{"formula": "AuCuO2", "sg": "#166", "xc": "RPBE", "remark": "doubtful: it includes the strain energy of another functional's geometry", "heat of formation [eV atom⁻¹]": 0.1}
{"formula": "NiIrSi2", "sg": "#31", "xc": "DFT-PBEsol", "heat of formation [eV atom⁻¹]": -0.7}
{"formula": "MnGe3SSe3", "sg": "#160", "xc": "SevenNet-0 (machine-learned potential)", "remark": "doubtful: it relaxed to a cell whose proportions differ from the given one's by over 8%", "single-crystal elastic constant C11 [GPa]": 46.08, "single-crystal elastic constant C12 [GPa]": 39.46, "single-crystal elastic constant C13 [GPa]": 24.07, "single-crystal elastic constant C33 [GPa]": 30.22, "single-crystal elastic constant C44 [GPa]": -57.06}
{"formula": "VTi2WO8", "sg": "#21", "case": "uniaxial [010] strain of +3.6%", "xc": "DFT-PBEsol", "average volume per atom [Å^3/atom]": 12}
{"formula": "AlGa3O6", "sg": "Cm", "case": "+2% biaxial strain in the (010) plane", "xc": "PET-OMAD-S (machine-learned potential)", "strain energy per atom [meV/atom]": 9.274, "half-trace of the in-plane stress tensor (compression negative) [GPa]": 7.069}
{"formula": "La2PtAlSn2", "sg": "Imm2", "xc": "DFT-PBE", "lattice parameter along the a axis [angstrom]": 4.446, "cell length b [angstrom]": 4.447, "unit cell dimension c [angstrom]": 16.32, "ρ_calc [g cm⁻³]": 7.586, "mean nearest-neighbour distance [angstrom]": 2.882, "minimum first-shell coordination distance d_min of Sn [angstrom]": 2.632}
{"formula": "Mn2ScBa5O10", "sg": "#139", "xc": "PBE+U", "net magnetic moment μ [μB per atom]": 0.4}
{"formula": "LaI2", "case": "sheet, +1.6% biaxial strain in its plane", "xc": "PW91", "calculated energy band gap [eV]": 0.0}